formula  symmetry  case  theory  remark  result
Ag2CuAl4  R3m  -2% biaxial strain in the (0001) plane  MACE-MPA-0 (machine-learned potential)  -  elastic strain energy 5.841 meV per atom; mean in-plane stress σ∥ (positive = tensile) -3.134 GPa
MgCdSeTe  R3m  +1% biaxial strain in the (10-10) plane  r2SCAN  -  elastic strain energy 1.141 meV per atom; mean in-plane stress σ∥ (positive = tensile) 0.658 GPa
Au2CdGeS4  Pmn21  -1.6% biaxial strain in the (100) plane  PBEsol  -  elastic strain energy 2.460 meV per atom; mean in-plane stress σ∥ (positive = tensile) -1.082 GPa
ordered Hg0.4Cd0.6Te  R3m  -1% biaxial strain in the (11-20) plane  PBEsol  -  elastic strain energy 1.519 meV per atom; mean in-plane stress σ∥ (positive = tensile) -0.654 GPa
B-tantalum pentoxide  -  +2.25% uniaxial strain along [100], other dimensions held  PBEsol  -  elastic strain energy 4.948 meV per atom; σ (uniaxial, tension positive) 6.601 GPa
ordered Zr0.75Ti0.25O2  P-43m  +2.4% biaxial strain in the (001) plane, other dimensions held  MACE-MPA-0 (machine-learned potential)  -  elastic strain energy 18.91 meV per atom; mean in-plane stress σ∥ (positive = tensile) 10.53 GPa
BaLa2Nb2O9  I4/mmm  +0.5% uniaxial strain along [100]  PET-MAD-S 1.6+D3(BJ) (machine-learned potential)  -  elastic strain energy 0.246 meV per atom; σ (uniaxial, tension positive) 1.149 GPa
Sn3Ge12Pb  P3m1  +0.5% uniaxial strain along [11-20]  optPBE-vdW  doubtful: the cell's symmetry or starting geometry may have kept it from a lower structure  elastic strain energy 0.001 meV per atom; σ (uniaxial, tension positive) 0.154 GPa